compound & space group & method & remark & net spin moment [μ_B/atom] \\
\hline
iron(II) sulfide (FeS) & P4/nmm, No. 129 & DFT-r2SCAN & not the ground state; doubtful: it relaxed to a cell whose proportions differ from the given one's by over 8% & 1.90 \\
Cl$_{6}$CuRb$_{2}$Zn & P-3m1, No. 164 & DFT-PBEsol & - & 0.10 \\